- gas-phase reaction Hf(N(CH3)2)3Cp → Hf(CH3NCH2)(N(CH3)2)Cp + HN(CH3)2: r2SCAN-D4//PBE0-D3(BJ) (remark: not checked against measurements) reaction enthalpy at 298 K 219.5 kJ/mol
- the gas-phase reaction AuMe3(PMe3) + NH3 → AuMe2(NH2)(PMe3) + CH4: ωB97M-V//PBE0-D3(BJ) (remark: not checked against measurements) reaction enthalpy at 298 K -5.3 kJ/mol, Gibbs energy of reaction at 298 K and 1 bar -5 kJ/mol, Gibbs energy of reaction at 500 K and 1 bar -5 kJ/mol, Gibbs energy of reaction at 700 K and 1 bar -4 kJ/mol
- gas-phase abstraction Ir(EtCp)(chd) + H → Ir(cyclo[C(CH2CH2)CHCHCHCH])(chd) + H2, chd: 1,3-cyclohexadiene: PBE0-D3(BJ)//ωB97X-D3(BJ) (remark: the same calculation in ωB97M-V missed its lab check on transition metals' reaction enthalpies) reaction enthalpy at 298 K -6.8 kJ/mol
- gas-phase protolysis Pt(MeCp)(CH3)3 + CH3OH → Pt(CH3O)(CH3)3 + MeCpH, MeCpH: 1-methylcyclopentadiene: ωB97M-V//ωB97X-D3(BJ) (remark: this method missed its lab check on transition metals' reaction enthalpies) reaction enthalpy at 298 K 152.0 kJ/mol, Gibbs energy of reaction at 100 °C and 1 bar 141.7 kJ/mol, Gibbs energy of reaction at 200 °C and 1 bar 138.8 kJ/mol, Gibbs energy of reaction at 300 °C and 1 bar 136.0 kJ/mol, Gibbs energy of reaction at 400 °C and 1 bar 133.3 kJ/mol
- the gas-phase silylation IrCl(CO)3 + Si2H6 → Ir(SiH3)(CO)3 + SiH3Cl: CCSD(T)//ωB97X-D3(BJ) (remark: not checked against measurements) reaction enthalpy at 298 K -53.4 kJ/mol
- gas-phase reaction Te(NEtMe)2 → Te(NHMe)(NEtMe) + C2H4: ωB97M(2)//PBE0-D3(BJ) (remark: not checked against measurements) reaction enthalpy at 298 K 82.5 kJ/mol
- gas-phase reaction AlH2(nPr) → AlH3 + propene: ωB97M(2)//PBE0-D3(BJ) (remark: not checked against measurements) reaction enthalpy at 298 K 110.4 kJ/mol
- gas-phase reaction MoHF3 → MoF2 + HF: ωB97M-V//PBE0-D3(BJ) (remark: not checked against measurements) reaction enthalpy at 298 K 208.8 kJ/mol, Gibbs energy of reaction at 298 K and 1 bar 166 kJ/mol, Gibbs energy of reaction at 500 K and 1 bar 137 kJ/mol, Gibbs energy of reaction at 700 K and 1 bar 108 kJ/mol